DFT results

Within r²SCAN, fcc Pb (relaxed using the r2SCAN functional) is found to have a mean Fermi velocity of 14.9 ×10⁵ m/s.
Within r²SCAN, BaGeZn (space group P6_3/mmc, no. 194) (relaxed using the r2SCAN functional) is found to have a mean Fermi velocity of 4.98 ×10⁵ m/s.
ScRuP (space group P-62m) (r2SCAN structure) was studied in PBEsol, where its mean Fermi velocity equals 5.61 ×10⁵ m/s.
Within r2SCAN + spin-orbit coupling, La3Pd4Si4 (space group Immm) (r2SCAN structure, axes a < b < c) is found to have a mean Fermi velocity of 4.11 ×10⁵ m/s.
Within HSE06, Cu2LaMg (space group P6_3/mmc, no. 194) (relaxed using the r2SCAN functional) is found to have a mean Fermi velocity of 5.66 ×10⁵ m/s.
Lu4B3C4 (space group P-1) (r2SCAN structure, axes a < b < c) was studied in PBEsol, where its mean Fermi velocity equals 5.79 ×10⁵ m/s.
N6Ta5 (space group P6_3/mcm, no. 193) (relaxed using the r2SCAN functional) was studied in HSE06, where its mean Fermi velocity equals 3.98 ×10⁵ m/s.
Within PBEsol, Al9Ni2Sr (space group P6/mmm, no. 191) (relaxed using the r2SCAN functional) is found to have a mean Fermi velocity of 6.57 ×10⁵ m/s.
Within PBEsol, Ge7Ir3 (space group Im-3m, no. 229) (relaxed using the r2SCAN functional) is found to have a mean Fermi velocity of 4.11 ×10⁵ m/s.
D022 Al3Nb (space group I4/mmm, no. 139) (relaxed using the r2SCAN functional) was studied in r2SCAN + spin-orbit coupling, where its mean Fermi velocity equals 3.88 ×10⁵ m/s.
Ga7Rb (space group R-3m, no. 166) (relaxed using the r2SCAN functional) was studied in HSE06, where its mean Fermi velocity equals 6.46 ×10⁵ m/s.
BiReO4 (space group Cmcm) (r2SCAN structure, axes a < c < b) was studied in r²SCAN, where its mean Fermi velocity equals 6.60 ×10⁵ m/s.
Within LAK, Laves phase Cu3Mg2Si (relaxed using the r2SCAN functional) is found to have a mean Fermi velocity of 8.78 ×10⁵ m/s.
BePd3 (space group Cmcm, no. 63) (geometry optimized at the r²SCAN level, axis convention a < c < b) was studied in PBEsol, where its mean Fermi velocity equals 6.28 ×10⁵ m/s.
NaSb3Zn4 (space group P6_3/mmc, no. 194) (relaxed using the r2SCAN functional) was studied in PBEsol (remark: its Fermi surface is small, so slight doping could change this greatly; it has a gap, or nearly one, in some functional, so may be no metal), where its mean Fermi velocity equals 4.69 ×10⁵ m/s.
Within r²SCAN, Heusler CuRh2Sn (relaxed using the r2SCAN functional) is found to have a mean Fermi velocity of 7.14 ×10⁵ m/s.
Within LAK, GaMg (space group I4_1/a, no. 88) (relaxed using the r2SCAN functional) is found to have a mean Fermi velocity of 8.62 ×10⁵ m/s.
PPd5Sn (space group P4/mmm, no. 123) (relaxed using the r2SCAN functional) was studied in r²SCAN, where its mean Fermi velocity equals 6.20 ×10⁵ m/s.
Within r²SCAN, cubic O3Re (space group Pm-3m, no. 221) (relaxed using the r2SCAN functional) is found to have a mean Fermi velocity of 9.12 ×10⁵ m/s.
Al12W (space group Im-3, no. 204) (relaxed using the r2SCAN functional) was studied in r²SCAN, where its mean Fermi velocity equals 6.26 ×10⁵ m/s.
Ca4Pd4Si3 (space group C2/c) (r2SCAN structure, axes b < c < a) was studied in HSE06, where its mean Fermi velocity equals 4.84 ×10⁵ m/s.
B2 RhAl (space group Pm-3m) (r2SCAN structure) was studied in PBEsol, where its mean Fermi velocity equals 8.34 ×10⁵ m/s.
Within r²SCAN, Heusler AlPd2Zr (relaxed using the r2SCAN functional) (remark: the lattice has imaginary phonons at 295 K in one or more functionals) is found to have a mean Fermi velocity of 4.86 ×10⁵ m/s.
AgBa (space group Pnma, no. 62) (r²SCAN geometry, b < c < a setting) was studied in r²SCAN, where its mean Fermi velocity equals 3.94 ×10⁵ m/s.